zinc-blende CSi, silicon vacancy (VSi), net spin moment: 0 μB for charge 0, 1 μB for charge -1, metastable defect configuration for charge -1 by HISS (remark: the spin is unsure; may be a broken-symmetry spin state; such values missed their lab check) -> E(q = 0, R_eq of q = -1) − E(q = 0, R_eq of q = 0) 0.41 eV, Huang–Rhys factor for lattice relaxation after the charge-state change -1 → 0, evaluated in charge state 0 6.3, 1D effective phonon energy ħΩ, charge 0, 0/-1 CCD 59 meV, E(q = -1, R_eq of q = 0) − E(q = -1, R_eq of q = -1) 0.31 eV, Huang–Rhys factor for lattice relaxation after the charge-state change 0 → -1, evaluated in charge state -1 4.8, 1D effective phonon energy ħΩ, charge -1, 0/-1 CCD 55 meV
bixbyite In₂O₃, substitutional zirconium on the indium site (ZrIn), 1 × 10²⁰ cm⁻³ defects in the +1 charge state on C2 indium sites, excluding phonon scattering by free carriers by HSE06 (partly with r2SCAN force constants) + T-matrix and Boltzmann transport (remark: the same calculation in r2SCAN missed its lab check on dopants that give free carriers; the defect's scattering is probably a little low) -> lattice thermal conductivity κ_L at 200 K 21.2 W/mK, lattice thermal conductivity κ_L at 400 K 9.09 W/mK, lattice thermal conductivity κ_L at 600 K 6.11 W/mK
amorphous In-Ga-Zn-O (In:Ga:Zn = 1:1:2), Zn atom (bonded to 4 O; 2.47 Å from the defect) at an O vacancy holding two H (charge +2; as one H on metal and a hydroxyl; the missing O was bonded to 2 In and 2 Zn; nearest metals In at 2.0 Å, Zn at 2.5 Å, In at 2.8 Å, Zn at 3.1 Å and Zn at 3.5 Å) by LAK on r2SCAN geometries (remark: such values missed their lab check; a learned potential made the glass) -> zinc-67 quadrupolar coupling C_Q 23.7 MHz
bare RuAl(110), surface Ru atom (bonded to H, 6 Al and 4 Ru, and to Si of the adsorbate; 0.1 Å above the adsorbate-free surface's top heavy atom; one of 2 alike) beside reacted trisilylamine (split into H4NSi3 (on Al and Ru) and 5 × H (on Ru)), coverage 1.00 per nm² by r2SCAN ΔSCF on r2SCAN+rVV10 geometries (remark: its lab check passed, but had no case like this; other products may be lower) -> Ru 3d5/2 binding energy shift relative to the substrate peak 0.25 eV, initial-state contribution to the substrate-referenced ruthenium 3d5/2 binding-energy shift 0.14 eV, core-hole screening contribution to the Ru 3d5/2 BE shift relative to the substrate signal 0.11 eV
the gas-phase dissociation PH(NH2)⁺ → P(NH2) + H⁺ by ωB97M-V//ωB97X-D3(BJ) (remark: not checked against measurements; a ground state's spin is unsure) -> energy change on dissociation at 0 K 9.44 eV
bare Si0.5Ge0.5(100), with buckled dimers (p(2×2)), surface Si atom (bonded to 2 Si and Ge, and to N of the adsorbate; 0.6 Å below the adsorbate-free surface's top heavy atom) beside intact adsorbed pyridine, coverage 0.82 per nm² by r2SCAN on r2SCAN+rVV10 geometries (remark: one random arrangement of the alloy) -> Si Bader charge (ground state) 0.33 e, q_Bader(Si) with the core hole (hole charge included) -0.37 e
AlNi (Pm3̄m, no. 221), step edge parallel to [11̄1] between (110) terraces, stepped (6 5 1̄) face without reconstruction, monolayer steps, 12.9 Å terrace width, 8-coordinate Ni atom counting bonds up to 2.98 Å by DFT-PBEsol -> displacement Δz from the ideal bulk site along the outward normal of the vicinal surface -0.21 Å, average change from bulk in the lengths of bonds to neighboring atoms -3.5 %, ε_d − E_F (occupied states only) -1.80 eV
single gas-phase pair of neutral S and Sn atoms, lab energies for Sn on stationary S, classical scattering off the repulsive wall of the lowest electronic state found by scalar-relativistic r2SCAN (remark: not checked against measurements) -> stopping cross section due to elastic nuclear collisions at 470 eV 651 eV Å², stopping cross section due to elastic nuclear collisions at 1411 eV 1170 eV Å², stopping cross section due to elastic nuclear collisions at 4703 eV 2060 eV Å², stopping cross section due to elastic nuclear collisions at 14108 eV 2980 eV Å²
charge-compensated Sc-doped tetragonal HfO₂ (P42/nmc) with Sc on 6.25% of cation sites and vacancies on 1.56% of O sites, Hf₃₀Sc₂O₆₃ SQS supercell, one configuration, matched to the polar phase's (111) plane at 0% biaxial strain, own lowest-energy orientation by DFT (r2SCAN) (remark: not checked against measurements; the tetragonal cell is distorted, and is tetragonal only on average) -> calculated band-gap energy (counting any defect levels) 4.68 eV
trivalent Si center back-bonded to two Si atoms and one O atom near the interface of Si(001)/SiO₂/HfO₂, 0.6 Å into the Si from interface 1, the upper (001) face of Si against SiO2, total charge 0, reaction: Si• + NH3 → Si-NH2 + H by r2SCAN+rVV10 (remark: one path at one site in one model; the bonds that change differ from those named; the released atom ends up bonded, not free; may include a change elsewhere in the stack; not checked against measurements) -> energy of the transition state with respect to the neutral dangling bond plus free NH₃ 0.14 eV
a-GaZnO (Ga:Zn = 1:2), Zn atom (bonded to 4 O; 3.13 Å from the defect) at interstitial H (charge -1; as H on metal; nearest metals Zn at 1.7 Å, Zn at 1.7 Å, Zn at 2.8 Å, Ga at 2.8 Å and Zn at 3.1 Å) by DFT (r2SCAN) (remark: not checked against measurements; a learned potential made the glass; usually not the lowest form at this charge; without the cell's charged background, about 0.2 eV higher per unit of positive charge; with the core hole its sign may differ) -> initial-state ΔBE(Zn 1s) vs. the Zn mean in the defect-free film 0.21 eV, initial-state Zn 1s core-level binding energy shift relative to the same atom in the defect-free structure 0.07 eV
amorphous HfO2 with 6.7 OH per nm², reaction OH* + BuPO3H2 → O2P(OH)Bu* + H2O (BuPO3H2 = butylphosphonic acid), 1.19 nm² cell, gas at 10 Pa by transition-state theory on r2SCAN+rVV10 (remark: this method missed its lab check on sticking probabilities; a higher saddle may lie on the way; a lower path may exist; one patch of a glass that a learned potential made; with estimated vibrations) -> log10 of the site-normalised net rate (s⁻¹) at 150 °C, parallel reactions not considered 4.3, log10 of the site-normalised net rate (s⁻¹) at 250 °C, parallel reactions not considered 4.3, log10 of the site-normalised net rate (s⁻¹) at 350 °C, parallel reactions not considered 4.3, log10 of the site-normalised net rate (s⁻¹) at 450 °C, parallel reactions not considered 4.2
monoclinic (P21/c) ZrO2 with Ce on 12.5% of the cation sites, clamped to the polar phase's (001) plane at +2% biaxial strain, in its own lowest orientation, one quasi-random Zr28Ce4O64 cell by DFT (LDA) (remark: not checked against measurements) -> smallest of the three pseudocubic lattice parameters 5.162 Å, intermediate pseudo-cubic cell parameter 5.169 Å, longest pseudocubic lattice parameter 5.348 Å
NbCl₅/(2×2)-O/Ir(111) with a quarter monolayer of fcc-site O, undissociated, 0.98 molecules/nm² by r2SCAN+rVV10 (remark: partly dissociated, with a bond stretched by over 18%; at best metastable, as a reacted form is lower in r2SCAN+rVV10; a bond of the surface opens) -> d_min(Cl_ads-Ir_surf) 2.37 Å, d_min(Nb_ads-O_surf) 1.80 Å, largest change in Nb–Cl bond distance upon adsorption 0.432 Å
α-cristobalite SiO₂(101) surface with a single-silanol density of 4.9 nm⁻², reaction O-HfCl3* + H2O2 → O-HfCl2(OOH)* + HCl (co-reactant's ligand exchange; following O-H* + HfCl4 → O-HfCl3* + HCl; the grafted Hf is bonded to one O and one OH of the surface), in-plane supercell area 1.63 nm² by rev-vdW-DF2//r2SCAN+rVV10 (remark: not checked against measurements) -> ΔE_ads before reaction (negative if bound) -0.90 eV, reaction energy with both reactants and products at infinite separation 0.03 eV, E(separated products, best site found) − E(separated reactants) -0.05 eV, reaction energy ΔE, separated reactants → adsorbed products (before desorption) -0.14 eV, energy needed to release the adsorbed product into the gas phase 0.18 eV
HfSi (Pnma, no. 62), stoichiometric compound by r2SCAN + transition-state theory with r2SCAN vibrations (remark: this method missed its lab check on diffusion in compounds; a lower path may exist) -> diffusion activation energy Q in the c direction at 300 °C for net transport of entire formula units (not tracer diffusion) 6.09 eV, lg(D_∥c/(cm²/s)) for net, non-tracer transport of complete formula units, T = 100 °C -81.9, lg(D_∥c/(cm²/s)) for net, non-tracer transport of complete formula units, T = 300 °C -53.3, lg(D_∥c/(cm²/s)) for net, non-tracer transport of complete formula units, T = 400 °C -45.3, D_0,c(formula unit), net transport, not tracer 2 cm²/s, pressure-derived activation volume V_a of the formula-unit mass-transport diffusivity (non-tracer), along [001] 1.60 atomic volumes